Calculations on SnZn5 (R32, No. 155) with revPBE yield a formation energy of 0.15 eV/atom.
Calculations on CdO2Zn (P3m1, No. 156) with r2SCAN+rVV10 (remark: doubtful: it includes the strain energy of another functional's geometry) yield a formation energy of -1.39 eV/atom.
Calculations on MgTaHg6 (P-6m2) with PET-OMat-S (machine-learned potential) yield a formation energy of 0.25 eV/atom.
With PBEsol, we obtain for GeHfSiW (Pmmm, No. 47) (remark: doubtful: it includes the strain energy of another functional's geometry) a formation energy of -0.13 eV/atom.
Calculations on Li2NbO6Ta (R-3, No. 148) with revTPSS yield a formation energy of -2.52 eV/atom.
Calculations on TiMoSi4 (F222) with LDA (remark: doubtful: it includes the strain energy of another functional's geometry) yield a formation energy of -0.59 eV/atom.
With PBE+D3(BJ), we obtain for WMoSe2Te2 (P-6m2) a formation energy of -0.38 eV/atom.
Calculations on As2Si4Ta3 (C222, No. 21) with r²SCAN (remark: doubtful: it includes the strain energy of another functional's geometry) yield a formation energy of -0.30 eV/atom.